Formula; Symmetry; System; Functional; Result
Sr2GeO4; Pna21; interstitial H; HSE; "transition level above valence band (+1/-1) 3.97 eV; transition level below conduction band (+1/-1) 1.50 eV"
ordered SnTe0.5S1.5; C2/m; Sb_Sn, Wyckoff site 4g, x = 0, y = 0.25, z = 0; HSE; "transition level above valence band (+1/0) 0.51 eV; transition level below conduction band (+1/0) 0.55 eV; transition level above valence band (0/-1) 0.68 eV; transition level below conduction band (0/-1) 0.38 eV"